Simulation summary

LDA (VWN) predicts that the (001) face of rock salt titanium nitride in Fm-3m (8.3 Å thick layer) (remark: doubtful: it includes the strain energy of another functional's geometry) has a γ_surf of 1.76 J/m2.